the gas-phase dissociation SiCl2(thf)⁻ (in loosely held pieces) → SiCl2⁻ + THF, thf: tetrahydrofuran by ωB97M-V//ωB97X-D3(BJ) (remark: not checked against measurements) → ΔE_diss(0 K) 0.34 eV
gas-phase dissociation SnMe(OH)2⁺ → SnMe(OH) + OH⁺ by ωB97M-V//ωB97X-D3(BJ) (remark: not checked against measurements) → ΔE_diss(0 K) 8.17 eV
the gas-phase dissociation ZnHEt⁺ → ZnEt⁺ + H by ωB97M-V//ωB97X-D3(BJ) (remark: not checked against measurements) → ΔE_diss(0 K) 1.53 eV
gas-phase dissociation Mo(iPrCp)2H⁻ → Mo(iPrCp)H⁻ + iPrCp by ωB97M-V//ωB97X-D3(BJ) (remark: not checked against measurements; a ground state's spin is unsure) → ΔE_diss(0 K) 4.87 eV
gas-phase formation of OH⁻ from Zr(OH)⁻ by loss of atomic Zr by ωB97M-V//ωB97X-D3(BJ) (remark: not checked against measurements; an atom's spin-orbit lowering may be too small) → ΔE_diss(0 K) 3.92 eV
formation of Br⁺ and TeO2 by cleavage of the rearranged molecular ion TeO2Br⁺ in the gas phase by ωB97M-V//ωB97X-D3(BJ) (remark: not checked against measurements) → ΔE_diss(0 K) 3.05 eV
gas-phase dissociation AlMe2Ph⁻ → AlMe2⁻ + Ph by ωB97M-V//ωB97X-D3(BJ) (remark: not checked against measurements) → ΔE_diss(0 K) 3.22 eV
gas-phase dissociation W(NtBu)(NMe2)⁺ → W(NtBu) + NMe2⁺ by ωB97M-V//ωB97X-D3(BJ) (remark: not checked against measurements; a ground state's spin is unsure; spin-contaminated; the ion is taken intact, though it has a lower isomer) → ΔE_diss(0 K) 6.03 eV
removal of one neutral NH2 fragment from the free YH2(NH2)⁻ ion to leave YH2⁻ by ωB97M-V//ωB97X-D3(BJ) (remark: not checked against measurements) → ΔE_diss(0 K) 4.06 eV
gas-phase elimination of an atomic chlorine anion from GeClI⁻ to leave GeI by ωB97M-V//ωB97X-D3(BJ) (remark: not checked against measurements) → ΔE_diss(0 K) 2.04 eV
the gas-phase dissociation SiH3(NHtBu)⁺ → SiH3 + NHtBu⁺ (rearranged) by ωB97M-V//ωB97X-D3(BJ) (remark: not checked against measurements) → ΔE_diss(0 K) 0.73 eV
the gas-phase dissociation Hf(NCO)3⁺ → Hf(NCO)2 + NCO⁺ by ωB97M-V//ωB97X-D3(BJ) (remark: not checked against measurements) → ΔE_diss(0 K) 9.69 eV
loss of H⁺ from gas-phase SiHFBrI⁺ leaving neutral SiFBrI by ωB97M-V//ωB97X-D3(BJ) (remark: not checked against measurements) → ΔE_diss(0 K) 7.40 eV
gas-phase dissociation HfCl3(dmp)⁺ → HfCl3⁺ + dmp, dmp: 3-dimethylaminopropyl by ωB97M-V//ωB97X-D3(BJ) (remark: not checked against measurements) → ΔE_diss(0 K) 3.98 eV
gas-phase dissociation BMe2(OMe)⁺ → BMe2⁺ + OCH3 by ωB97M-V//ωB97X-D3(BJ) (remark: not checked against measurements) → ΔE_diss(0 K) 2.15 eV
gas-phase dissociation VO(OMe)⁺ → VO + OCH3⁺ (rearranged) by ωB97M-V//ωB97X-D3(BJ) (remark: not checked against measurements; unsure, as CCSD(T) disagrees) → ΔE_diss(0 K) 3.38 eV
the gas-phase dissociation AlCpMe2⁻ (rearranged) → AlMe2 + Cp⁻ by ωB97M-V//ωB97X-D3(BJ) (remark: not checked against measurements; the ion is at best metastable) → ΔE_diss(0 K) 1.57 eV
the gas-phase dissociation MoOCl⁺ → MoCl + O⁺ by ωB97M-V//ωB97X-D3(BJ) (remark: not checked against measurements) → ΔE_diss(0 K) 11.58 eV
gas-phase dissociation AsH2(vinyl)⁺ → AsH2⁺ + C2H3 by ωB97M-V//ωB97X-D3(BJ) (remark: not checked against measurements) → ΔE_diss(0 K) 3.53 eV
the gas-phase dissociation GaMe(OMe)⁻ → Ga(OMe) + CH3⁻ by ωB97M-V//ωB97X-D3(BJ) (remark: not checked against measurements) → ΔE_diss(0 K) 2.26 eV
gas-phase dissociation TiEtCl3⁻ → TiCl3 + C2H5⁻ by ωB97M-V//ωB97X-D3(BJ) (remark: not checked against measurements) → ΔE_diss(0 K) 4.62 eV
gas-phase dissociation MgH(tBu)⁻ → Mg(tBu)⁻ + H by ωB97M-V//ωB97X-D3(BJ) (remark: not checked against measurements) → ΔE_diss(0 K) 2.07 eV
loss of F⁺ from gas-phase GeF2⁺ leaving neutral GeF by ωB97M-V//ωB97X-D3(BJ) (remark: not checked against measurements) → ΔE_diss(0 K) 11.53 eV
gas-phase dissociation Al(hfac)⁺ → Al + hfac⁺ (rearranged), hfac: hexafluoroacetylacetonato by ωB97M-V//ωB97X-D3(BJ) (remark: not checked against measurements) → ΔE_diss(0 K) 7.41 eV
gas-phase dissociation HfCp(OH)3⁺ → HfCp(OH)2⁺ + OH by ωB97M-V//ωB97X-D3(BJ) (remark: not checked against measurements) → ΔE_diss(0 K) 2.93 eV
gas-phase dissociation GeCl2(OtBu)⁻ → GeCl2 + OtBu⁻ by ωB97M-V//ωB97X-D3(BJ) (remark: not checked against measurements) → ΔE_diss(0 K) 3.40 eV
the gas-phase dissociation BHMe2⁺ → BHMe + CH3⁺ by ωB97M-V//ωB97X-D3(BJ) (remark: not checked against measurements) → ΔE_diss(0 K) 4.09 eV
the gas-phase dissociation Sn(OtBu)4⁻ → Sn(OtBu)3 + OtBu⁻ by ωB97M-V//ωB97X-D3(BJ) (remark: not checked against measurements) → ΔE_diss(0 K) 2.58 eV
gas-phase dissociation CoCl2(NMe3)⁺ (in loosely held pieces) → CoCl2 + NMe3⁺ by ωB97M-V//ωB97X-D3(BJ) (remark: not checked against measurements; a ground state's spin is unsure) → ΔE_diss(0 K) 0.20 eV
formation of O⁺ and HCO by cleavage of the rearranged molecular ion O2CH⁺ in the gas phase, parent molecule: the neutral radical of the formato ligand by ωB97M-V//ωB97X-D3(BJ) (remark: not checked against measurements; unsure, as CCSD(T) disagrees) → ΔE_diss(0 K) 10.61 eV
gas-phase dissociation GaMeBr2⁺ → GaBr2 + CH3⁺ by ωB97M-V//ωB97X-D3(BJ) (remark: not checked against measurements) → ΔE_diss(0 K) 3.04 eV
TaOF2⁺ formation from gaseous TaOF3⁺ by neutral loss of F by ωB97M-V//ωB97X-D3(BJ) (remark: not checked against measurements) → ΔE_diss(0 K) 3.73 eV